Within DFT (LDA), CsK2Rb2F5 [C2/m] (remark: doubtful: it includes the strain energy of another functional's geometry) is found to have a ΔE_mix vs. C2/m CsRb4F5 and C2/m CsK4F5 of 2.761 meV per atom.
Within DFT-HSE06, monoclinic CsKRb3F5 [Cm, No. 8] (remark: doubtful: it includes the strain energy of another functional's geometry) is found to have a ΔE_mix vs. C2/m CsRb4F5 and C2/m CsK4F5 of 2.388 meV per atom.
CsK3RbF5 [Cm] was studied in DFT-HSE06 (remark: doubtful: it includes the strain energy of another functional's geometry), where its ΔE_mix vs. C2/m CsRb4F5 and C2/m CsK4F5 equals 2.252 meV per atom.